Simulation summary

[DFT (r2SCAN)] Mo [Im-3m], ordered alloy with Pd on 1 of 16 Mo sites, neutral Mo15Pd cell of symmetry Pm-3m, in tension along [100], other stresses relaxed: transverse strain (perpendicular to the load and to [010], at 1% tensile strain) = -0.3 %, transverse strain (perpendicular to the load and to [010], at 2.5% tensile strain) = -0.7 %, transverse strain (perpendicular to the load and to [010], at 5% tensile strain) = -1.4 %, transverse strain (perpendicular to the load and to [010], at 7.5% tensile strain) = -2.1 %, transverse strain (perpendicular to the load and to [010], at 10% tensile strain) = -2.9 %, transverse strain (perpendicular to the load and to [010], at 11.2% tensile strain) = -3.3 %
[DFT (r2SCAN)] Ru [P63/mmc], ordered alloy with Te on 1 of 16 Ru sites, neutral Ru15Te cell of symmetry P-6m2, in tension along [0001], other stresses relaxed (remark: run without spin, though a magnetic state lies lower at the highest stress): transverse strain (perpendicular to the load and to [2-1-10], at 1% tensile strain) = -0.2 %, transverse strain (perpendicular to the load and to [2-1-10], at 2.5% tensile strain) = -0.6 %, transverse strain (perpendicular to the load and to [2-1-10], at 5% tensile strain) = -1.0 %, transverse strain (perpendicular to the load and to [2-1-10], at 7.5% tensile strain) = -1.5 %, transverse strain (perpendicular to the load and to [2-1-10], at 8.8% tensile strain) = -1.6 %, transverse strain (perpendicular to the load and to [2-1-10], at 10% tensile strain) = -1.8 %